tetragonal sodium zinc arsenate(100) (I-4, No. 82), 12.8 Å thick film | DFT (r2SCAN) | γ_surf: 0.7 J m⁻²
orthorhombic Mg2Pd5Al(100) (Pbam, No. 55), 5.4 Å thick film | hybrid DFT (HSE06) | WF: 3.9 eV
monoclinic Mg2Cd3STe4 (Cm, No. 8) | DFT (PBEsol) | effective mass of electrons: 0.12 m0
Sc2GaTe (Cmcm), (010) surface, 11.0 Å film | DFT (r2SCAN) | DOS within ~0.2 eV of EF: 0.768 states/eV per atom
orthorhombic LaYSc2O6 (Pmn21, No. 31), neutral La vacancy, cell size N_atoms = 40 | HISS | calculated largest spacing between adjacent energy levels near the Fermi level: 3.852 eV | calculated E_gap (HOMO-LUMO): 2.602 eV | total spin moment ms of the cell: 3 μ_B | largest single-site spin moment (m_max): 0.840 μ_B
triclinic AgSnSiP3 (P1, No. 1) | PET-OMAD-S (machine-learned potential) | bulk modulus: 77 GPa
tetragonal LaZr8(001) (I4/mmm, No. 139), 6.8 Å thick film | r²SCAN+SOC | calculated bandgap: 0.0 eV
BaAg2SiSe2Te2 (C2), (100) surface, 7.3 Å film | DFT (PBEsol) | γ_surf: 0.2 J m⁻²
monoclinic Pb7SnS6Se2 (P2/m, No. 10), neutral Pb vacancy (site 5 of 5), cell size N_atoms = 32 | DFT (r2SCAN) | mean outward relaxation of the nearest neighbours around the defect: 0.047 Å | max. displacement of host atoms: 0.165 Å
rhombohedral V3AgS6 (R-3, No. 148) | PET-OMat-S (machine-learned potential) | elastic stiffness constant C44: 5.23 GPa | Poisson's ratio (Voigt–Reuss–Hill average): 0.322
CrB-type tantalum monoboride(100), 9.8 Å thick film | BEEF-vdW (remark: doubtful: it includes the strain energy of another functional's geometry) | γ_surf: 4.4 J m⁻²
trigonal TaPt3Se8 (P-3m1, No. 164), S-for-Se substitution (site 2 of 4), site fraction 1/24 | DFT (r2SCAN) | DOS within ~0.4 eV of EF: 0.222 states/eV per atom